Simulation summary

[DFT-LDA] Ca₂ZnNi₂ in #71: average DOS within approximately ±0.2 eV of the Fermi level = 0.509 states/eV per atom
[Stillinger-Weber (force field)] HgTe (mercury(II) telluride) in #136, biaxial ε∥ = +1%, (001) plane: lowest q = 0 optical phonon frequency ν_opt (minus sign if imaginary) = 17.30 cm⁻¹
[HSEsol] VRuCuZn in #216: computed energy band gap = 0.00 eV
[GGA-PBEsol] Co₃Si in #221: magnetic moment = 0.27 μB/atom
[GGA-PBEsol] Pb₄GeTe₅ in #139: modulus of rigidity (Hill average) = 28.51 GPa, E_Hill = 70.76 GPa, elastic constant C11 = 82.92 GPa, elastic constant C12 = 50.38 GPa, elastic constant C13 = 3.18 GPa
[r²SCAN] Zr₂RuAl₃ in #166: mass density = 5.906 g/cm³, average nearest-neighbor distance ⟨dNN⟩ = 2.749 Å, unit-cell parameter a = 5.276 Å, unit cell dimension c = 12.75 Å, ⟨d⟩ from the Zr site to its 16 NNs = 3.114 Å
[GGA-PBEsol] Sr4Cd4SiGe3 in I4mm (remark: without LO-TO splitting): highest optical phonon frequency at Γ = 213 cm⁻¹
[GGA-PBEsol] AgBiF₄ in #141: ΘD (elastic) = 234.6 K
[r²SCAN] NaRuF₆ in #148, biaxial ε∥ = +1%, (0001) plane (remark: doubtful: two programs disagree under PBEsol): average volume per atom = 14.7 Å³ per atom
[PET-MAD-S 1.6 (machine-learned potential)] LiInP in #164: bulk elastic modulus = 51 GPa
[r²SCAN] MgPt₃Ag₂ in #164: formation enthalpy = -0.23 eV per atom
[r2SCAN+rVV10] Ag2CaSnSe4 in I-42m: average volume per atom = 28.7 Å³ per atom
[HSE06+D3] RhAlBr₆ in #5: lowest q = 0 optical phonon frequency ν_opt (minus sign if imaginary) = 73.79 cm⁻¹
[r²SCAN] Ti₂TaW₅ in #12, biaxial ε∥ = +4.5%, (001) plane: average volume per atom = 16.9 Å³ per atom
[GGA-PBEsol] HfZrRu₂Sb₂ in #115, +2.4% strain along the [110] axis, no transverse cell relaxation: lowest q = 0 optical phonon frequency ν_opt (minus sign if imaginary) = 86.66 cm⁻¹
[optPBE-vdW] HfIn in #129: average volume per atom = 23.3 Å³ per atom